First-principles data

We ran DFT-PBEsol on cubic lithium (Li) [#229] and found that its density of electronic states g(E) within roughly 0.4 eV on either side of the Fermi level is 0.477 states/eV per atom. When the (100) surface of YZnSbO [P4/nmm] (8.1 Å film) is calculated with BEEF-vdW, the ionisation energy is 3.27 eV. We ran DFT-r2SCAN on the neutral Sn vacancy in hexagonal C2 In1 Sn1 Ti4 [#187] (32-atom cell, from the pure elements) and found that its formation energy is 1.76 eV. When a two-dimensional crystal of monoclinic S1 Se9 Sn3 Ti2 [#8] (1 layer) is calculated with rVV10, the average nearest-neighbor distance is 2.611 Å, the height difference Δz between the highest and lowest atoms is 3.898 Å, the a-axis length is 3.727 Å and the b is 16.68 Å. When the (10-10) surface of AgSnCl3 [R-3] (4.1 Å film) is calculated with DFT-r2SCAN, the E_vac − E_CBM is 2.74 eV. We ran DFT-r2SCAN on orthorhombic As2 Fe1 Rh1 [#31] and found that its density of electronic states g(E) within roughly 0.4 eV on either side of the Fermi level is 0.427 states/eV per atom. When monoclinic In1 Sb1 Te4(010) surface [#12] (6.5 Å film) is calculated with DFT-r2SCAN, the ionisation energy is 5.00 eV. We ran HSE12s on the neutral Au vacancy (next to 2 Au, 4 Mg and 6 Pd) in monoclinic Au5 Mg2 Pd5 [#12] (36-atom cell) and found that its density of electronic states g(E) within roughly 0.4 eV on either side of the Fermi level is 0.245 states/eV per atom.